First-principles data

| Formula | Case | Functional | ¹¹B Fermi contact term A$_{iso}$ [MHz] | ¹¹B anisotropic hyperfine constant b (A∥ = a + 2b) [MHz] | Boron-11 quadrupole coupling constant (QCC) [MHz] | Spin-up minus spin-down electron count in the atom's Voronoi cell [electrons] |
|---|---|---|---|---|---|---|
| hexagonal BN | V$_{N}$-H$_{i}$ pair, at the measured lattice, charge -1, spin 1/2, about Cs symmetry, nucleus: B with 1 H at 1.17 Å and 2 N at 1.43 Å, 2.64 Å from the atom with the most spin | DD-PBE0 on HSE06 geometries | 25.5 | 2.59 | 4.81 | 0.026 |